Calculated properties

Ge on Al's site next to a vacancy of O in α-Al2O3 [R-3c] (charge -2, spin 1/2, about C1 symmetry) was studied in HSE06, where its total spin-up minus spin-down population of the Al atoms equals 0.17 electrons, its total spin-up minus spin-down population of the Ge atoms equals 0.51 electrons and its total spin-up minus spin-down population of the O atoms equals 0.32 electrons.